| formula | symmetry | functional | result |
|---|---|---|---|
| Rh4IrPt5 | P-1 | r2SCAN meta-GGA | elastic constant C11 461 GPa; elastic constant C12 195 GPa; elastic constant C13 202 GPa; elastic constant C22 450 GPa; elastic constant C23 211 GPa; elastic constant C33 446 GPa |
| ramsdellite TiO2 | Pnma | r2SCAN meta-GGA | elastic constant C11 116 GPa; elastic constant C12 31.3 GPa; elastic constant C13 60.5 GPa; elastic constant C22 375 GPa; elastic constant C23 44.4 GPa; elastic constant C33 113 GPa |
| PbRb2O2 | P-1, No. 2 | r2SCAN+rVV10 | elastic constant C45 -1.2 GPa; elastic constant C46 0.5 GPa; elastic constant C56 1.1 GPa |
| orthorhombic CsH2AsO4 | - | r2SCAN meta-GGA | elastic constant C11 30.7 GPa; elastic constant C12 26.2 GPa; elastic constant C13 13.3 GPa; elastic constant C22 31.6 GPa; elastic constant C23 13.3 GPa; elastic constant C33 42.9 GPa |
| antiperovskite AlCe3N | - | r2SCAN meta-GGA | elastic constant C11 116 GPa; elastic constant C12 12.9 GPa; elastic constant C44 44.8 GPa |
| ZnCu3Sr4 | Pmm2, No. 25 | r2SCAN meta-GGA | elastic constant C44 18.8 GPa; elastic constant C55 20.0 GPa; elastic constant C66 14.7 GPa |
| Al3Cr4V2C3 | C2/c, No. 15 | r2SCAN meta-GGA | elastic constant C44 132 GPa; elastic constant C55 133 GPa; elastic constant C66 138 GPa; elastic constant C15 0.6 GPa; elastic constant C25 1.0 GPa; elastic constant C35 3.0 GPa |
| Zn8Rh3 | C2/m, No. 12 | r2SCAN meta-GGA | elastic constant C46 -15.7 GPa |